| formula | symmetry | case | method | remark | result |
|---|---|---|---|---|---|
| α-cristobalite SiO2(101) with 4.9 single silanols per nm² | - | reaction O-VO(OiPr)2* → O-VHO(OiPr)* + Me2C=O (β-hydride elimination; following O-H* + VO(OiPr)3 → O-VO(OiPr)2* + iPrOH; the grafted V is bonded to one O of the surface), 1.63 nm² cell | r2SCAN+rVV10 | - | new V-H bond length in the product 1.62 Å |
| amorphous ternary oxide containing indium and zinc in a mole ratio of 1 to 3 | - | Zn atom (bonded to 5 O; to 4 O without the defect; 3.97 Å from the defect) at an O vacancy (charge 0; the missing O was bonded to 1 In and 3 Zn; nearest metals In at 1.7 Å, Zn at 1.8 Å, Zn at 2.1 Å, Zn at 2.5 Å and In at 3.3 Å) | HSE06 on r2SCAN geometries | such values missed their lab check; a learned potential made the glass; it may ionize in a larger cell; the sign means little, as η is near 1 | electric quadrupole interaction constant C_Q(⁶⁷Zn) -19.1 MHz |
| the reaction H2O2* → OOH* + H* on Ir(111) precovered with 7.8 Cl per nm² | - | 1.03 nm² cell | harmonic transition-state theory on RPBE//rev-vdW-DF2 | the layer rearranges into a higher form than its reference, and a lower one may exist; the search may have missed a lower arrangement of the layer; may be too fast, as any rise to the separated fragments isn't counted; a reactant or product has no intact minimum; the reactant is unbound in this method, so this means little | log10 of the forward rate coefficient in s⁻¹ at 200 °C 3.1; log10 of the forward rate coefficient in s⁻¹ at 300 °C 4.9; log10 of the forward rate coefficient in s⁻¹ at 400 °C 6.1 |
| ZnTe:Sb (F-43m, [Sb] = 1.1×10²¹ cm⁻³, 6.25% of the Te sublattice) | - | periodically arranged neutral impurities, cell dimensions from r2SCAN+rVV10 for the undoped crystal, no spin-orbit interaction | HSE06 on r2SCAN geometries | this method missed its lab check | shift of the absorption edge to higher energy 0.274 eV |
| otherwise Cl-covered Ge(001) with a (2×1) reconstruction | - | reaction I* + H* → HI(g) (recombinative desorption) at the two atoms of one dimer (Ge-I and Sn-H), A = 2.56 nm² per surface cell | transition-state theory on r2SCAN+rVV10 | this method missed its lab check on barriers; the products lie above the transition state | log10 of the rate constant in s⁻¹ at 300 °C 3.0; log10 of the rate constant in s⁻¹ at 400 °C 4.4; log10 of the rate constant in s⁻¹ at 500 °C 5.5 |
| Si$_{3}$Ge in the P-4m2 structure with 6.25% substitution of Ge by Tl (7.5×10²⁰ cm⁻³) | - | ordered alloy at its undoped r2SCAN lattice constants, regularly spaced neutral dopants with local -42m symmetry | r2SCAN meta-GGA | not checked against measurements | average first-shell distance around thallium 2.540 Å; distance of Tl from the ideal lattice position 0.00 Å; mean radius R$_{1}$ of the replaced atom's first coordination shell in the dopant-free host 2.396 Å |
| Al | Fm-3m | Co-N pair (Co on Al's site and interstitial N), 108-site supercell, 3.46 Å apart, sharing 2 host neighbours, N beside 4 Al | r2SCAN meta-GGA | - | minimum N-Al distance 1.84 Å |
| amorphous Ga-Zn oxide (Ga:Zn = 2:1) | - | Zn atom (neighbours O at 1.85, 1.93, 2.05 and 2.09 Å; nearest metal Ga at 2.68 Å), defect-free, quenched sample 8 | LAK ΔSCF on r2SCAN geometries | not checked against measurements; a learned potential made the glass | ΔBE(Zn 2p) relative to the Zn mean in the defect-free film -0.17 eV |
| (100) silicon with a 2×1 dimer reconstruction and every dimer atom singly H-terminated | - | etch step (*Si)2(*SiH)SnH + HCl(g) → (*Si)(*SiH)SnHCl + *SiH (HCl breaking the Sn-Si back bond; Sn in place of the reacting Si atom), simulation cell of 1.18 nm² | r2SCAN+rVV10 | not checked against measurements | adsorption energy E$_{ads}$ before reaction (negative = exothermic) -0.18 eV; relative energy of the product (separated reactants = 0) -0.12 eV |
| PH* → H* + P*, MoSi$_{2}$(110) (tetragonal polymorph), Mo/Si-terminated | - | - | rev-vdW-DF2 | the saddle is mainly another motion than the bond's breaking | r(P···H) of the scissile bond in the transition structure 1.45 Å; absolute value of the transition-state imaginary frequency, frozen slab 372 1/cm; Bader charge on the adsorbate in the transition state (net) -0.98 e; zero-point energy contribution to the forward activation barrier -0.03 eV |
| an Al vacancy near the interface of pseudomorphic Al0.5Ga0.5N on GaN(0001) | - | 4.1 Å into the Al0.5Ga0.5N from interface 1, the Ga face, (0001), of GaN against Al0.5Ga0.5N, at a site bonded to 4 N | TASK | one site in one model; the same calculation in HSE06 missed its lab check | effective correlation energy U (negative for negative-U behavior), charge state -1 0.45 eV; effective correlation energy U (negative for negative-U behavior), charge state -2 0.28 eV |
| amorphous SiBCN (hydrogen content 8 at.%, cell composition Si$_{28}$B$_{24}$N$_{54}$C$_{8}$H$_{10}$) | - | reaction B-C + CH3OH → B-OCH3 + H-C of one molecule with one B-C bond, at one 1.6 Å bond taken as typical, where the attacked boron bonds to 2 N and 1 C and the departing carbon to 2 B and 2 Si, making angles of 92°, 118° and 121° with the bond | r2SCAN+rVV10 | barely checked against measurements; the glass is a bond-switching model; other bonds change too; this glass's gap and easiest reactions may be those of defects; probably about 0.2 eV too low, to judge by coupled cluster on molecules; includes the molecule's move from another atom, where it may react more easily | energy barrier relative to the most stable pre-reaction complex at the bond 3.41 eV |
| monoclinic ZrO2 | P21/c | Cl on O's site next to Ga on Zr's site, charge +1, spin 1/2, on the O site with 3 Zr at a mean 2.09 Å, about C1 symmetry, nucleus: O with 1 Ga at 1.89 Å and 2 Zr at 2.10 to 2.13 Å, 2.72 Å from the atom with the most spin | r2SCAN on HSE06 geometries | this charge is never the stable one; in a test radical the isotropic part was over 25% off the all-electron value | ¹⁷O A$_{iso}$ -4.71 MHz; anisotropic part b of the ¹⁷O hyperfine interaction (A∥ = a$_{iso}$ + 2b) -4.63 MHz |
| SiO$_{2}$/Si$_{0.75}$Ge$_{0.25}$(001) stack (unstrained substrate) | - | Ge atom (bonded to 3 Si at 2.38 to 2.48 Å; 0.0 Å from the defect's centre; 0.4 Å into the Si0.75Ge0.25 from the interface) at a Ge dangling bond (backed by three Si) (charge -1; 0.4 Å into the Si0.75Ge0.25 from the interface) in a stack | PBEsol ΔSCF on HSE06 geometries | atoms' shifts narrowly missed their lab check; one small model of the interface; the alloy is an ordered stand-in | change in the same atom's Ge 2p binding energy on introducing the defect -1.37 eV; initial-state contribution to the Ge 2p core-level shift relative to the same atom without the defect -1.24 eV; screening part of the defect-induced Ge 2p core-level shift (same atom, with vs. without the defect) -0.13 eV |
| amorphous ternary oxide containing indium and zinc in a mole ratio of 1 to 5 | - | Zn atom (bonded to 5 O; to 4 O without the defect; 2.71 Å from the defect) at interstitial H (charge -1; as a hydroxyl; nearest metals Zn at 2.4 Å, Zn at 2.5 Å, Zn at 2.7 Å, Zn at 2.8 Å and In at 2.8 Å) | r2SCAN meta-GGA | not checked against measurements; a learned potential made the glass; it may ionize in a larger cell; metals trap two of the electrons, and in HSE06 such forms are almost never as stable as charge +1; includes a lasting rearrangement of the glass; without the cell's charged background, about 0.2 eV higher per unit of positive charge; with the core hole its sign may differ | initial-state chemical shift of the Zn 1s binding energy from its mean in the defect-free film 0.09 eV; change in the atom's initial-state Zn 1s binding energy on introducing the defect -0.16 eV |
| fluorite CaF$_{2}$ | - | $\mathrm{v_{Ca}}$-mediated $\mathrm{In_{Ca}}$ diffusion, path: the lowest for long-range travel, charge -1 | DFT (PBEsol) | not checked against measurements | minimum eigenvalue of ΔP$_{ij}$ = P$_{ij}$(saddle) − ⟨P$_{ij}$(ground state)⟩, averaged over orientations, P being the elastic dipole tensor (positive for expansion) 4.2 eV; intermediate principal component of the activation elastic dipole, saddle point minus orientation-averaged ground state (positive if it expands the crystal) 11.6 eV; largest principal value of the saddle-point elastic dipole tensor relative to the orientationally averaged ground-state dipole tensor (positive for lattice expansion) 14.1 eV |